First-principles data

La4PTe3 (R-3m) was studied in r2SCAN, where its ΔEf equals -1.87 eV atom⁻¹.